DFT results

SevenNet-0 (machine-learned potential) gives IrPSb (#14) a volume per atom of 19.2 Å³ per atom.
MACE-MPA-0 (machine-learned potential) gives Ge substituting for Si in HfPtSi (Pnma) (1 in 8) a substitution energy of 0.60 eV.